Computed values

Within r²SCAN+SOC, BaLu$_2$As$_2$ [I4/mmm] is found to have a density of states N(E) averaged over approximately E$_F$ ± 0.2 eV of 0.810 states/eV per atom.
Within PBEsol, MnFe$_2$Si [Fm$\bar{3}$m] (-1.6% biaxial strain in the (110) plane) is found to have a density of states N(E) averaged over approximately E$_F$ ± 0.2 eV of 0.967 states/eV per atom, an average v$_F$ of 1.351 10⁵ m/s, a spin polarization near the Fermi level of 97.91 %, a largest on-site spin moment of 2.357 Bohr magnetons, a strain energy of 8.637 meV per atom and a mean in-plane normal stress in the tension-positive convention of -8.703 GPa.
Within PBEsol, Hg$_3$S$_2$Se [Immm] (on the lattice of Cd3S2Se) is found to have a density of states N(E) averaged over approximately E$_F$ ± 0.2 eV of 0.437 states/eV per atom.
Within LDA, CuAu-type NbIr (-1% uniaxial strain along [100]) is found to have a density of states N(E) averaged over approximately E$_F$ ± 0.2 eV of 0.802 states/eV per atom, an average v$_F$ of 6.350 10⁵ m/s, a strain energy of 1.871 meV per atom and a σ$_{uniaxial}$ (tensile > 0) of -3.955 GPa.
Within HSE06, Sc$_6$RhP$_2$ [P$\bar{6}$2m] is found to have a density of states N(E) averaged over approximately E$_F$ ± 0.2 eV of 0.735 states/eV per atom, a G$_{VRH}$ of 51.60 GPa, a Young's modulus E in the Hill approximation of 131.3 GPa, a second-order elastic constant C$_{11}$ of 162.5 GPa, a second-order elastic constant C$_{12}$ of 78.13 GPa and a second-order elastic constant C$_{13}$ of 63.57 GPa.
CaLa$_2$SnO [P4/mmm] was studied in r²SCAN+rVV10, where its density of states N(E) averaged over approximately E$_F$ ± 0.2 eV equals 0.816 states/eV per atom.
BaSr2AlO [P4/mmm] (on the lattice of BaSr2InO) was studied in optB86b-vdW, where its density of states N(E) averaged over approximately E$_F$ ± 0.2 eV equals 0.854 states/eV per atom.
IrRhIn$_2$ [Fm$\bar{3}$m] was studied in HSE06, where its density of states N(E) averaged over approximately E$_F$ ± 0.2 eV equals 0.409 states/eV per atom and its average v$_F$ equals 5.006 10⁵ m/s.
AlGa$_3$N$_2$As$_2$ [P3m1] was studied in HSE06, where its density of states N(E) averaged over approximately E$_F$ ± 0.2 eV equals 0.050 states/eV per atom.
Within OFR2, Mn$_2$C [I4/mcm] is found to have a density of states N(E) averaged over approximately E$_F$ ± 0.2 eV of 1.022 states/eV per atom, a spin polarization near the Fermi level of 46.03 % and a largest on-site spin moment of 1.966 Bohr magnetons.
Within r2SCAN, full-Heusler HfPd$_2$Sn is found to have a density of states N(E) averaged over approximately E$_F$ ± 0.2 eV of 0.378 states/eV per atom and an average v$_F$ of 5.708 10⁵ m/s.
ZrMo$_3$CN$_3$ [Amm2] was studied in HSE06, where its density of states N(E) averaged over approximately E$_F$ ± 0.2 eV equals 0.366 states/eV per atom.